{"formula": "InGaZnO4 in the amorphous phase", "case": "O atom (bonded to 1 In and 3 Zn; 3.37 Å from the defect) at an O vacancy (charge 0; the missing O was bonded to 1 In, 1 Ga and 2 Zn; nearest metals Ga at 1.5 Å, Zn at 1.7 Å, In at 2.3 Å, Zn at 2.6 Å and Zn at 3.3 Å)", "xc": "r2SCAN", "remark": "not checked against measurements; a learned potential made the glass; with the core hole its sign may differ", "initial-state chemical shift of the O 1s binding energy from its mean in the defect-free film [eV]": -0.28, "defect-induced initial-state shift in the O 1s binding energy of the same atom [eV]": 0.19}